a-InGaZnO4 model prepared by cooling at 270 K/ps, Ga atom (bonded to 4 O at 1.78 to 1.94 Å), melt-quench model no. 3, without defects by HSE06 on r2SCAN geometries (remark: such values missed their lab check; a learned potential made the glass) -> NQCC C_Q for Ga-71 -26.2 MHz
reaction C2H2* → 2 CH* on Ni-terminated δ-Ni2Si(100) (axes b < a < c) by RPBE//rev-vdW-DF2 (remark: the saddle has no imaginary mode on a rigid slab; the surface itself rearranges; the barrier may be too low, as DFT didn't follow the whole path) -> activation barrier relative to the adsorbed reactant 1.69 eV, ETS − E(gas-phase reactant) 0.26 eV
SiO2 on Si(111), Si atom (bonded to 1 H at 1.64 Å and 3 Si at 2.34 Å; bonded to the added H; 4.2 Å into the Si from the interface) at interstitial H (charge +1; 2.6 Å into the Si from the interface) in a stack by HSE06 (remark: one small model of the interface) -> IAO partial charge on Si in the ground state 0.23 e
(0001) surface of β-Si3N4 terminated by NH2 (6.0 nm⁻²) and NH (6.0 nm⁻²), etch step (*N)2SnF2 + H2O(g) → (*N)SnF2(OH) + *NH (H2O breaking the Sn-N back bond; once the site has reacted with 1 HF; Sn in place of the reacting Si atom; the site also has a dative bond to *NH2), 1.50 nm² slab model by r2SCAN+rVV10 (remark: charges from the smooth valence density) -> Bader charge summed over all atoms from the incoming gas in the adsorbed-product configuration -0.19 e
the gas-phase dissociative ionization e⁻ + CFBr2I → CFBr2⁺ + I + 2 e⁻ by ωB97M-V//ωB97X-D3(BJ) -> 0 K thermochemical limit for the reaction 9.75 eV
stepwise complex formation [SnCl5(H2O)]⁻ + Cl⁻ ⇌ [SnCl6]²⁻ + H2O in water by LC-ωPBE-D3(BJ)/SMD//B3LYP-D4 with no outer waters (remark: the same calculation in ωB97M-V/SMD missed its lab check; the method's mean absolute error on like measurements is 8.8 log units) -> log10 of the complex formation constant at 25 °C 5.3
clean Mo(110) surface, reaction C2H5S* → C2H4 + SH* at a full inhibitor layer of ethanethiol (bound by EtSH → C2H5S* + ½ H2; 5.9 per nm²), slab cell with a surface area of 1.54 nm² by transition-state theory on optB88-vdW//r2SCAN+rVV10 (remark: r2SCAN+rVV10 missed its lab check on layers' densities and losses; with estimated vibrations) -> activation energy of the forward reaction from the local Arrhenius slope at 250 °C 1.24 eV, log10 of the forward rate constant in s⁻¹ at 250 °C 1.3, lg(k_rev/s⁻¹), T = 250 °C 10.9
the Σ27 (115)[1-10] symmetric tilt grain boundary in fcc Cu by PBEsol (remark: the same calculation in r2SCAN missed its lab check; may depend on the cell's size) -> grain boundary energy 0.784 J m-2
amorphous SiO2 with 4.1 OH per nm², reaction O-H* + MoOCl4 → O-MoOCl3* + HCl at a full inhibitor layer of ethanol (bound by EtOH + OH* → C2H5O* + H2O; 3.4 per nm²), less one molecule per cell,, 1.45 nm² cell by r2SCAN+rVV10 (remark: not checked against measurements; one patch of a glass that a learned potential made; the separated products may be too high; the slab has a lower form) -> ΔE_rxn (separated reactants → separated products) 0.01 eV
P_Ti in TiSi2(111) (C54 phase, Si-terminated, site depth 4.7 Å), shortest axis a, longest axis c by r2SCAN+rVV10 on rescaled rev-vdW-DF2 geometries (remark: the same calculation in rev-vdW-DF2 missed its lab check on pure metals; the clean surface is partly reconstructed) -> P-on-Ti defect formation energy E_f (chemical potentials: gas-phase PH3 − 3/2 H2 for P, elemental solid for Ti) 4.21 eV
MgO (magnesium oxide) (space group Fm-3m, No. 225), P_O by G0W0 from r2SCAN + r2SCAN relaxation energies (remark: the host's gap may be too narrow; not converged with the cell's size; not checked against measurements) -> (−/0) acceptor level above the valence band 3.94 eV
O vacancy near the interfaces of HfO2 over SiO2 on Si(110), first SiO2/a-HfO2 interface (no. 2), 0.9 Å inside the HfO2, site coordination 3 Hf by HSE06 (remark: one site in one model; a metastable level; this method missed its lab check) -> E − Ev of Si for the vertical +1 → 0 transition 1.67 eV, Franck-Condon relaxation energy in charge state 0 after the vertical transition from +1 1.01 eV, mass-weighted distortion ΔQ (+1/0) 5.5 amu^½ Å
SiClF3 adsorbed on the (110) facet of Mo5Si3 with Si as the terminating layer by rev-vdW-DF2 -> ΔZPE_ads 0.02 eV, total net Bader charge summed over the adsorbate atoms -0.06 e, Δφ on adsorption at 1.01 nm² per adsorbate 0.03 eV, highest adsorbate normal-mode frequency (harmonic approximation) 962 cm^-1
4H-silicon carbide, Pd_Si, at a hexagonal (h) Si lattice site, total spin moment 0 μB in the +2 charge state and 1 μB in the +1 charge state by DD-r2SCAN (remark: such values missed their lab check) -> luminescence band width at 0 K for capture of an electron by the defect with charge +2 0.35 eV
amorphous organosilicate dielectric (SiCOH) containing one -CH3 group per silicon atom (simulated as Si22C22O33H66), reaction Si-O + HCl → Si-Cl + H-O of one molecule with one Si-O bond, at one 1.64 Å bond picked for a low transition state, with the attacked Si bonded to O at 1.62, O at 1.64, O at 1.65 and C at 1.84 Å, and the leaving O to 2 Si at an angle of 127° to the bond by r2SCAN+rVV10 (remark: barely checked against measurements; the glass is a bond-switching model; probably about 0.2 eV too low, to judge by coupled cluster on molecules) -> transition-state energy relative to the gas-phase molecule and pristine glass 0.81 eV, ΔE‡ relative to the molecule's lowest minimum beside the bond 1.30 eV
cubic yttria (space group Ia-3, No. 206), Si_O by r2SCAN (remark: this charge state isn't settled) -> shortest Si–O bond length, q = +3 1.69 angstrom, displacement of Si from the lattice site in charge state +3 2.43 angstrom, shortest Si–O bond length, q = 0 1.82 angstrom, displacement of Si from the lattice site in charge state 0 1.44 angstrom, shortest Si–Y bond length, q = -2 2.53 angstrom, displacement of Si from the lattice site in charge state -2 0.84 angstrom